[r2SCAN+D3(BJ)-ATM] AgHfSc (100) [Pnma, orthorhombic], 9.5 Å film: work function Φ = 3.45 eV